Computed values

4H-SiC (P63mc), interstitial Ag, net spin 1 μB at charge 0 and 0 μB at charge -1, in a metastable form at charge 0 / r2SCAN + one-dimensional multiphonon theory with HSE06 coupling (remark: one charge is never the lowest (negative U); such values missed their lab check badly, and real capture can be far faster) / direct multiphonon capture cross-section at 300 K (electron capture at charge 0): 7.4e-16 cm²
monoclinic HfO2 (P21/c), P on Hf's site, net spin 0 μB at charge +1 and 1 μB at charge 0, in a metastable form at charge 0 / r2SCAN + one-dimensional multiphonon theory with HSE06 coupling (remark: one charge is never the lowest (negative U); from an extrapolated curve; near or past the s-wave limit, so it only shows fast capture; such values missed their lab check badly, and real capture can be far faster) / direct multiphonon capture cross-section at 300 K (electron capture at charge +1): 3.8e-15 cm²